DFT results

siloxane-bridged (0001) surface of α-quartz SiO2, initially bare, after substitution of 2 Cl for each of 2.8 O atoms per nm², surface area of 1.44 nm² per cell | RPBE//r2SCAN+rVV10 (remark: a rebuilt layer, which a real surface needn't reach) | modification-induced vacuum level shift, measured against the potential deep inside the slab 0.06 eV
hydroxylated α-Al2O3(0001) with 5.1 terminal OH and 5.1 bridging OH per nm², reaction O-H* + SiH3(NiPr2) → O-SiH3* + HNiPr2 (first ligand exchange), A = 1.37 nm² per surface cell | rev-vdW-DF2//r2SCAN+rVV10 (remark: not checked against measurements) | precursor-state adsorption energy before reaction (negative = bound) -0.62 eV | ΔE_rxn from the separated reactants to the separated products -0.81 eV | reaction energy ΔE, separated reactants → adsorbed products (before desorption) -1.25 eV | desorption energy of the gaseous product 0.44 eV
Pd2Si (No. 189), Ti interstitial defect (Ti_i) | optB86b-vdW on r2SCAN geometries (remark: not checked against measurements) | Ti defect formation energy (reference: elemental bulk Ti) 0.11 eV
β-Ga2O3 (C2/m), Hf on Ga's site next to a vacancy of Ga, charge -1, spin 1/2, on the Ga site with 4 O at a mean 1.84 Å and the Ga site with 4 O at a mean 1.84 Å, about Cs symmetry | r2SCAN on HSE06 geometries (remark: this charge is never the stable one) | integrated spin density summed over all Ga sites -0.02 electrons | integrated spin density summed over all Hf sites 0.00 electrons | integrated spin density summed over all O sites 1.02 electrons
otherwise H-covered Si(110), band of the Si-H stretch of SiH bonded to three Si (mixed with the antisymmetric Ge-H stretch of GeH3 bonded to Ge; 2 modes per cell) at the reacting site after the step Ge2H6(g) → GeH3* + GeH3* (at two bonded surface atoms (bare Ge and bare Ge)), 1.3 nm² cell | r2SCAN+rVV10 (remark: the product may have lower forms) | harmonic wavenumber of the lowest mode in the band 2164 cm-1 | max. harmonic freq. in the band 2178 cm-1 | harmonic frequency (E ⊥ surface) 2178 cm-1 | harmonic frequency for in-plane polarization 2165 cm-1
GaN, layered hexagonal, buckling suppressed by constraint, cation-site dopants Ca (8.33%) and Hf (8.33%), pinned to the wurtzite polymorph's (0001) surface mesh, biaxial in-plane strain of -2%, cation disorder from a single Ga40Ca4Hf4N48 SQS | DFT (r2SCAN) (remark: not checked against measurements) | energy referenced to the wurtzite film 531.1 meV per formula unit
wurtzite GaN (P63mc), interstitial Rh, charge +1, spin 1, about C3v symmetry, nucleus: N with 4 Ga at 1.94 to 1.95 Å, 5.52 Å from the atom with the most spin, mean of 3 alike | hybrid DFT (HSE06) | isotropic hyperfine parameter A_iso of ¹⁴N 1.20 MHz | ¹⁴N anisotropic hyperfine constant b (A∥ = a + 2b) 0.18 MHz | quadrupolar coupling constant C_Q for nitrogen-14 0.05 MHz | local spin population from Voronoi analysis 0.007 electrons | s-orbital spin population in the atom's PAW sphere 0.001 electrons | p-projected spin magnetization within the atom's PAW sphere 0.004 electrons
O interstitial near the amorphous HfO2/monolayer WS2 interface, distance to interface 2 = 3.7 Å, in a-HfO2, CN(Hf) = 2 at q = 0, CN(Hf) = 4 at q = -2 | r2SCAN+rVV10 (remark: one site in one model; includes a wider rearrangement of the stack; the defect moves or rebonds away from this site; its depth differs with its charge; the same calculation in HSE06 missed its lab check) | E_t − E_V (0/-2, ML WS2) 0.41 eV
TiAlN2 (No. 141), Br at a vacancy trap on the Ti sublattice, Br next to 6 N, 3 Ti and 1 Al, with one Al shifted from its own site onto an Ti site | DFT (r2SCAN) (remark: not checked against measurements; the small cell strains the interstitial, raising its energy; the lone vacancy reconstructs, with one Al atom moved from its own site to a site of Ti) | binding energy of interstitial bromine to the vacancy excluding ZPE (positive for attraction) 2.18 eV | vacancy trapping energy of interstitial bromine with zero-point correction (positive when trapping is favorable) 2.18 eV
monoclinic ZrO2 (No. 14), Cr-for-Zr substitution (Cr_Zr), charge -2, spin 2, about C1 symmetry, nucleus: O with 1 Cr at 2.12 Å and 3 Zr at 2.14 to 2.25 Å, 2.12 Å from the atom with the most spin | hybrid DFT (HSE06) | ¹⁷O hyperfine coupling (A_xx + A_yy + A_zz)/3 1.09 MHz | ¹⁷O anisotropic hfi parameter (A∥ − a)/2 -0.60 MHz | ¹⁷O quadrupolar coupling constant C_Q -1.06 MHz | electric field gradient asymmetry parameter 0.76 | local spin population from Voronoi analysis 0.023 electrons | s-orbital spin population in the atom's PAW sphere -0.001 electrons
MgO (Fm-3m), Tc on Mg's site, net spin 1 μB at charge 0 and 0 μB at charge -1 | hybrid DFT (HSE06) | mass-weighted lattice relaxation ΔQ between the 0 and -1 charge states 1.13 amu^½ Å | largest atom displacement on changing charge state, 0/-1 0.09 Å
the reactant complex of the gas-phase oxidative addition Mo(CH2CHCHCH2)2 + SiH2Cl2 → MoH(CH2CHCHCH2)2(SiHCl2), triplet | ωB97X-D3(BJ) | Si-H bond length (bond that breaks during the reaction) 1.47 Å | Mayer bond order (MBO) of the Si–H bond cleaved during the reaction 0.94 | molybdenum–silicon distance for the bond that the reaction forms 3.57 Å | Mo-Si Mayer bond order (bond formed by the reaction) 0.04 | molybdenum–hydrogen distance for the bond that the reaction forms 3.53 Å | Mo-H Mayer bond order (bond formed by the reaction) 0.00
4H-SiC (P63mc), vanadium (V, which isn't a vacancy) on Si's site next to a vacancy of Si, on the hexagonal site of Si and the quasi-cubic site of Si, net spin 0 μB at charge +1 and 1 μB at charge 0, in a metastable form at charge +1 | HISS + one-dimensional multiphonon theory with HSE06 coupling (remark: the same atoms are lower as another defect; the spin is unsure; may be a broken-symmetry spin state; a lower electronic state was found; such values missed their lab check badly, and real capture can be far faster) | hole capture cross-section σ_p at 300 K via direct multiphonon emission, defect charge q = 0 before capture 1.5e-15 cm²
polar Pca2₁ phase of Hf0.5Zr0.5O2 with 6.25 cat.% Sr and 12.5 cat.% Nb, stress-free, single Hf13Zr13Nb4Sr2O64 special quasirandom structure, collective polarization reversal through the nonpolar tetragonal intermediate | r2SCAN+rVV10 (remark: this method missed its lab check; probably an upper bound; real films switch at far lower fields) | forward-switching intrinsic E_c, from the steepest gradient of the energy–polarization path 8.2 MV/cm | theoretical intrinsic coercivity from the steepest slope of the polarization-reversal path, backward 12.0 MV/cm
reaction Hf(cyclo[C(CH2)CHCHCHCH])(CH3O)(MeCp)(CH3)* → Hf(CH3O)(MeCp)(CH3)* + cyclo[C(CH2)CHCHCHCH]* on Hf/N-terminated HfN(100) | harmonic transition-state theory on RPBE//rev-vdW-DF2 (remark: an adsorbate's ring lies on the surface, and has nearly left its metal; the saddle has no imaginary mode on a rigid slab) | log10 of the rate constant of the forward reaction in s⁻¹ at 200 °C 11.0 | log10 of the rate constant of the forward reaction in s⁻¹ at 300 °C 11.4 | log10 of the rate constant of the forward reaction in s⁻¹ at 400 °C 11.7
amorphous oxide of In and Ga in the atomic ratio 1:5, O atom (bonded to 3 Ga; 3.68 Å from the defect) at interstitial H (charge +1; as a hydroxyl; nearest metals Ga at 2.4 Å, Ga at 2.5 Å, In at 2.5 Å, Ga at 2.7 Å and Ga at 3.3 Å) | LAK on r2SCAN geometries (remark: such values missed their lab check; a learned potential made the glass) | ¹⁷O quadrupole coupling constant (C_Q) 6.47 MHz